Task: estimate the transition-state theory on optB88-vdW//r2SCAN+rVV10 result for the reaction Mo(CO)6 → Mo(CO)5* + CO at a full inhibitor layer of butylamine (bound by BuNH2 + OH* → C4H10N* + H2O; 3.6 per nm²), less one molecule per cell, on amorphous Al2O3 with 7.2 OH per nm² (1.11 nm² cell, gas at 10 Pa) (remark: not checked against measurements; an unconfirmed saddle; one patch of a glass that a learned potential made; the separated products may be too high; the slab has a lower form; with estimated vibrations).
Answer: log10 of the net rate per site in s⁻¹, ignoring competing reactions (150 °C) -5.1, log10 of the net rate per site in s⁻¹, ignoring competing reactions (250 °C) -3.8 and log10 of the net rate per site in s⁻¹, ignoring competing reactions (350 °C) -3.0

Q: What does transition-state theory on r2SCAN+rVV10 give for the reaction HfCl4 → HfCl3* + Cl* at a full inhibitor layer of pyridine (bound by pyridine → pyridine*; 2.5 per nm²), less one molecule per cell, on bare ruthenium(0001) (1.57 nm² periodic slab, gas held at 10 Pa) (remark: not checked against measurements; an unconfirmed saddle; the inhibitors move aside, over an unknown barrier; the product can fall back, so it assumes a further step that takes 1 s; with estimated vibrations)?
A: The log10 of the net rate per site in s⁻¹, ignoring competing reactions (150 °C) is -1.2, the log10 of the net rate per site in s⁻¹, ignoring competing reactions (250 °C) is -0.8 and the log10 of the net rate per site in s⁻¹, ignoring competing reactions (350 °C) is -0.6.

Task: estimate the transition-state theory on optB88-vdW//r2SCAN+rVV10 result for the reaction C4H9S* + NH3 → BuSH + NH2* at a full inhibitor layer of butanethiol (bound by BuSH → C4H9S* + ½ H2; 6.1 per nm²) on bare Cu(111) (1.48 nm² cell, gas at 10 Pa) (remark: r2SCAN+rVV10 missed its lab check on layers' densities and losses; a higher saddle may lie on the way; other bonds change too).
Answer: log10 of the net rate per site in s⁻¹, ignoring competing reactions (150 °C) -20.9, log10 of the net rate per site in s⁻¹, ignoring competing reactions (250 °C) -15.7, log10 of the net rate per site in s⁻¹, ignoring competing reactions (350 °C) -12.3 and log10 of the net rate per site in s⁻¹, ignoring competing reactions (450 °C) -9.9

Q: What does transition-state theory on optB88-vdW//r2SCAN+rVV10 give for the reaction O-H* + Ru(tmm)(CO)3 → O-Ru(CO)3(tmm·H)* (Ru(tmm)(CO)3 = tricarbonyl(trimethylenemethane)ruthenium) at a full inhibitor layer of methanesulfonic acid (bound by MeSO3H + OH* → CH3SO3* + H2O; 3.4 per nm²), less one molecule per cell, on amorphous SiO2 with 4.1 OH per nm² (1.45 nm² cell, gas at 10 Pa) (remark: not checked against measurements; from a constrained structure, not a true saddle; one patch of a glass that a learned potential made; the product can fall back, so it assumes a further step that takes 1 s; the slab has a lower form; with estimated vibrations)?
A: The log10 of the net rate per site in s⁻¹, ignoring competing reactions (150 °C) is -11.5, the log10 of the net rate per site in s⁻¹, ignoring competing reactions (250 °C) is -12.0 and the log10 of the net rate per site in s⁻¹, ignoring competing reactions (350 °C) is -12.4.

Q: What does transition-state theory on r2SCAN+rVV10 give for the reaction C4H10O3P* + H2 → BuPO3H2 + H* at a full inhibitor layer of butylphosphonic acid (bound by BuPO3H2 → PC4H10O3* + ½ H2; 5.4 per nm²) on bare tungsten(110) (1.48 nm² periodic slab, gas held at 10 Pa) (remark: this method missed its lab check on layers' densities and losses; the loss may only thin the layer)?
A: The log10 of the net rate per site in s⁻¹, ignoring competing reactions (150 °C) is -23.5, the log10 of the net rate per site in s⁻¹, ignoring competing reactions (250 °C) is -16.8, the log10 of the net rate per site in s⁻¹, ignoring competing reactions (350 °C) is -12.4 and the log10 of the net rate per site in s⁻¹, ignoring competing reactions (450 °C) is -9.2.

Task: estimate the transition-state theory on r2SCAN+rVV10 result for the reaction O-H* + Ru(tmm)(CO)3 → O-Ru(CO)3(tmm·H)* (Ru(tmm)(CO)3 = tricarbonyl(trimethylenemethane)ruthenium) at a full inhibitor layer of (dimethylamino)trimethylsilane (bound by SiMe3(NMe2) + H* → SiC3H9* + C2H7N; 3.0 per nm²), less one molecule per cell, on hydroxylated monoclinic ZrO2(-111), with 4.5 bridging OH per nm² (1.33 nm² cell, gas at 10 Pa) (remark: not checked against measurements; the product can fall back, so it assumes a further step that takes 1 s; with estimated vibrations).
Answer: log10 of the net rate per site in s⁻¹, ignoring competing reactions (150 °C) -13.4, log10 of the net rate per site in s⁻¹, ignoring competing reactions (250 °C) -13.4 and log10 of the net rate per site in s⁻¹, ignoring competing reactions (350 °C) -13.4

Task: estimate the transition-state theory on rev-vdW-DF2//r2SCAN+rVV10 result for the reaction BuCHCH2 → C6H11* + H* (by C-H scission, on the surface's metal atoms; BuCHCH2 = 1-hexene) on bare TiN(100) surface (1.16 nm² periodic slab, gas held at 10 Pa) (remark: this method missed its lab check on sticking probabilities; assumes that the H is carried off; crowded by its periodic images).
Answer: log10 of the net rate per site in s⁻¹, ignoring competing reactions (150 °C) -7.4, log10 of the net rate per site in s⁻¹, ignoring competing reactions (250 °C) -6.1, log10 of the net rate per site in s⁻¹, ignoring competing reactions (350 °C) -5.2 and log10 of the net rate per site in s⁻¹, ignoring competing reactions (450 °C) -4.6

Q: What does transition-state theory on optB88-vdW//r2SCAN+rVV10 give for the reaction Ru(tmm)(CO)3 → Ru(tmm)(CO)2* + CO* (Ru(tmm)(CO)3 = tricarbonyl(trimethylenemethane)ruthenium) at a full inhibitor layer of acetylacetone (enol) (bound by Hacac → C5H7O2* + ½ H2; 3.3 per nm²), less one molecule per cell, on bare molybdenum(110) (1.54 nm² periodic slab, gas held at 10 Pa) (remark: not checked against measurements; from a constrained structure, not a true saddle; the product can fall back, so it assumes a further step that takes 1 s; the top may be a constrained point on the way into the layer; with estimated vibrations)?
A: The log10 of the net rate per site in s⁻¹, ignoring competing reactions (150 °C) is -3.8, the log10 of the net rate per site in s⁻¹, ignoring competing reactions (250 °C) is -5.3 and the log10 of the net rate per site in s⁻¹, ignoring competing reactions (350 °C) is -6.9.

Task: estimate the transition-state theory on rev-vdW-DF2//r2SCAN+rVV10 result for the reaction O-H* + HfCl4 → O-HfCl3* + HCl at a full inhibitor layer of 3-hexyne (bound by hexyne + H* → C6H11*; 2.7 per nm²), less one molecule per cell, on amorphous TiO2 film surface with an areal OH density of 4.1/nm² (1.46 nm² periodic slab, gas held at 10 Pa) (remark: not checked against measurements; an unconfirmed saddle; one patch of a glass that a learned potential made; the separated products may be too high; with estimated vibrations).
Answer: log10 of the net rate per site in s⁻¹, ignoring competing reactions (150 °C) -0.3, log10 of the net rate per site in s⁻¹, ignoring competing reactions (250 °C) 2.5 and log10 of the net rate per site in s⁻¹, ignoring competing reactions (350 °C) 3.9

Q: What does transition-state theory on r2SCAN+rVV10 give for the reaction [C2H3O2]* + Ru(tmm)(CO)3 → [C2H3O2]Ru(tmm)(CO)2* + CO (Ru(tmm)(CO)3 = tricarbonyl(trimethylenemethane)ruthenium) at a full inhibitor layer of acetic acid (bound by AcOH + OH* → C2H3O2* + H2O; 4.1 per nm²) on amorphous MoO3 with 4.1 × 10¹⁴ OH/cm² (model of Mo native oxide) (1.46 nm² periodic slab, gas held at 10 Pa) (remark: not checked against measurements; a structure isn't fully relaxed; from a constrained structure, not a true saddle; one patch of a glass that a learned potential made; the reference layer relaxed to a lower form; with estimated vibrations)?
A: The log10 of the net rate per site in s⁻¹, ignoring competing reactions (150 °C) is -15.5, the log10 of the net rate per site in s⁻¹, ignoring competing reactions (250 °C) is -12.6 and the log10 of the net rate per site in s⁻¹, ignoring competing reactions (350 °C) is -10.7.

Q: What does transition-state theory on rev-vdW-DF2//r2SCAN+rVV10 give for the reaction N-H* + HfCpCl3 → N-Hf(C5H5)Cl2* + HCl (HfCpCl3 = trichloro(cyclopentadienyl)hafnium) at a full inhibitor layer of acetic acid (bound by AcOH + NH2* → C2H3O2* + NH3; 4.3 per nm²) on amorphous Si3N4 film surface with NH2 and NH site densities of 4.3 and 4.3 nm⁻², respectively (1.16 nm² periodic slab, gas held at 10 Pa) (remark: not checked against measurements; its edge-sharing tetrahedra may be unusually reactive; one patch of a glass that a learned potential made; the slab has a lower form; with estimated vibrations)?
A: The log10 of the net rate per site in s⁻¹, ignoring competing reactions (150 °C) is -15.5, the log10 of the net rate per site in s⁻¹, ignoring competing reactions (250 °C) is -13.3 and the log10 of the net rate per site in s⁻¹, ignoring competing reactions (350 °C) is -11.7.

Q: What does transition-state theory on ωB97M-V//r2SCAN+rVV10 give for the reaction Ru(tmm)(CO)3 → Ru(tmm)(CO)2* + CO (Ru(tmm)(CO)3 = tricarbonyl(trimethylenemethane)ruthenium) at a full inhibitor layer of aniline (bound by aniline + OH* → C6H6N* + H2O; 3.9 per nm²) on amorphous Ta2O5 film surface with an areal OH density of 4.7/nm² (1.27 nm² periodic slab, gas held at 10 Pa) (remark: not checked against measurements; from a constrained structure, not a true saddle; one patch of a glass that a learned potential made; the final products' energy is unknown; the slab has a lower form; with estimated vibrations)?
A: The log10 of the net rate per site in s⁻¹, ignoring competing reactions (150 °C) is -41.3, the log10 of the net rate per site in s⁻¹, ignoring competing reactions (250 °C) is -33.6 and the log10 of the net rate per site in s⁻¹, ignoring competing reactions (350 °C) is -28.3.

Task: estimate the transition-state theory on optB88-vdW//r2SCAN+rVV10 result for the reaction OH* + Hacac → acac* + H2O (Hacac = acetylacetone (enol)) on amorphous HfO2 film surface with an areal OH density of 6.7/nm² (1.19 nm² periodic slab, gas held at 10 Pa) (remark: r2SCAN+rVV10 missed its lab check on sticking probabilities; one patch of a glass that a learned potential made).
Answer: log10 of the net rate per site in s⁻¹, ignoring competing reactions (150 °C) 4.4, log10 of the net rate per site in s⁻¹, ignoring competing reactions (250 °C) 4.4, log10 of the net rate per site in s⁻¹, ignoring competing reactions (350 °C) 4.3 and log10 of the net rate per site in s⁻¹, ignoring competing reactions (450 °C) 4.3

Q: What does transition-state theory on rev-vdW-DF2//r2SCAN+rVV10 give for the reaction O-H* + Mo(NtBu)2(NMe2)2 → O-Mo(NtBu)2(NMe2)* + HNMe2 (Mo(NtBu)2(NMe2)2 = bis(tert-butylimido)bis(dimethylamido)molybdenum) on model native oxide of W: a-WO3, 4.1 OH nm⁻² (1.46 nm² periodic slab, gas held at 10 Pa) (remark: this method missed its lab check on sticking probabilities; a structure isn't fully relaxed; an upper limit; no saddle was found; one patch of a glass that a learned potential made; other bonds change too; the product isn't quite the equation's)?
A: The log10 of the net rate per site in s⁻¹, ignoring competing reactions (150 °C) is 4.2, the log10 of the net rate per site in s⁻¹, ignoring competing reactions (250 °C) is 4.1, the log10 of the net rate per site in s⁻¹, ignoring competing reactions (350 °C) is 4.1 and the log10 of the net rate per site in s⁻¹, ignoring competing reactions (450 °C) is 4.0.

Task: estimate the transition-state theory on ωB97M-V//r2SCAN+rVV10 result for the reaction O-H* + GeCl4 → O-GeCl3* + HCl on a-Si2N2O with NH2, OH and NH surface densities of 1.7, 3.4 and 3.4 nm⁻² (1.18 nm² periodic slab, gas held at 10 Pa) (remark: r2SCAN+rVV10 missed its lab check on sticking probabilities; includes a surface proton's move; its edge-sharing tetrahedra may be unusually reactive; one patch of a glass that a learned potential made; the adsorbed by-product has given its proton to another atom; the slab has a lower form; with estimated vibrations).
Answer: log10 of the net rate per site in s⁻¹, ignoring competing reactions (150 °C) -3.2, log10 of the net rate per site in s⁻¹, ignoring competing reactions (250 °C) -2.8, log10 of the net rate per site in s⁻¹, ignoring competing reactions (350 °C) -2.5 and log10 of the net rate per site in s⁻¹, ignoring competing reactions (450 °C) -2.3

Q: What does transition-state theory on rev-vdW-DF2//r2SCAN+rVV10 give for the reaction Si-H* + Hf(NMe2)4 → Si-Hf(NMe2)3* + HNMe2 (Hf(NMe2)4 = tetrakis(dimethylamido)hafnium) on hydrogen-terminated 4H-SiC(0001) surface with one H bonded to each topmost Si (0.98 nm² periodic slab, gas held at 10 Pa) (remark: this method missed its lab check on sticking probabilities; from a constrained structure, not a true saddle; on the hexagonally stacked one of this polytype's two terraces; with estimated vibrations)?
A: The log10 of the net rate per site in s⁻¹, ignoring competing reactions (150 °C) is -11.0, the log10 of the net rate per site in s⁻¹, ignoring competing reactions (250 °C) is -9.9, the log10 of the net rate per site in s⁻¹, ignoring competing reactions (350 °C) is -9.2 and the log10 of the net rate per site in s⁻¹, ignoring competing reactions (450 °C) is -8.6.